Calculated properties

According to PBE, Fe2Co2PdNi3 (Pmm2, no. 25) (under +3% shear between [100] and [010]) has a calculated band gap of 0.00 eV.
According to PBE, InGaSnO5 (P2/m, no. 10) ((001) in-plane biaxial strain of -4.5%, no out-of-plane cell relaxation) has a calculated band gap of 1.93 eV.
At the PBEsol level, GeC3 (P-4m2, no. 115) shows a calculated band gap of 1.17 eV.
At the HSE06@PBE level, ordered Mg0.5Zn0.5O (P-4m2, no. 115) shows a calculated band gap of 3.60 eV. In the lab, Mg0.5Zn0.5O (alloy) shows a band gap of 4.5 eV (film).